| Crystal | System | Functional | Remark | Zn 2p XPS binding energy shift vs. the mean over Zn atoms in the defect-free film [eV] |
|---|---|---|---|---|
| a-InZnO (In:Zn = 1:2) | Zn atom (neighbours O at 1.92, 1.94, 1.98 and 2.05 Å; nearest metal Zn at 2.96 Å; 3.49 Å from the defect) at interstitial H (charge +1; as a hydroxyl; nearest metals Zn at 2.5 Å, In at 2.6 Å, Zn at 2.6 Å, Zn at 2.6 Å and In at 3.0 Å) | HSE06 ΔSCF on r2SCAN geometries | not checked against measurements; a learned potential made the glass; includes a lasting rearrangement of the glass; without the cell's charged background, about 0.2 eV higher per unit of positive charge | -0.24 |
| amorphous indium gallium zinc oxide with an atomic ratio of In:Ga:Zn = 3:2:1 | Zn atom (neighbours O at 1.92, 1.97, 1.97 and 2.14 Å; nearest metal Zn at 2.98 Å), quenched, defect-free, sample ID 3 | LAK ΔSCF on r2SCAN geometries | not checked against measurements; a learned potential made the glass | -0.12 |
| amorphous indium gallium zinc oxide with an atomic ratio of In:Ga:Zn = 1:4:1 | Zn atom (neighbours O at 1.92, 1.92 and 1.93 Å; H at 1.67 Å; nearest metal Zn at 2.62 Å; 1.67 Å from the defect) at an O vacancy holding two H (charge +2; as one H on metal and a hydroxyl; the missing O was bonded to 1 In, 1 Ga and 2 Zn; nearest metals Zn at 1.9 Å, Zn at 2.0 Å, Ga at 2.2 Å, In at 2.4 Å and Ga at 3.5 Å) | r2SCAN ΔSCF | not checked against measurements; a learned potential made the glass; the structure isn't a minimum in HSE06; without the cell's charged background, about 0.2 eV higher per unit of positive charge | 0.46 |
| amorphous In-Zn oxide (In:Zn = 1:5) | Zn atom (neighbours O at 1.92, 1.95 and 2.00 Å; H at 1.63 Å; nearest metal Zn at 2.64 Å; 1.63 Å from the defect) at interstitial H (charge -1; as H on metal; nearest metals Zn at 1.6 Å, Zn at 1.7 Å, Zn at 2.9 Å, Zn at 3.2 Å and Zn at 3.2 Å) | LAK ΔSCF on r2SCAN geometries | not checked against measurements; a learned potential made the glass; usually not the lowest form at this charge; includes a lasting rearrangement of the glass; without the cell's charged background, about 0.2 eV higher per unit of positive charge | -0.09 |